Task: estimate the r2SCAN result for In substituting for Sn in Zn2SnSe4 in I-4 (1 in 5).
Answer: substitution energy E_sub 0.3 eV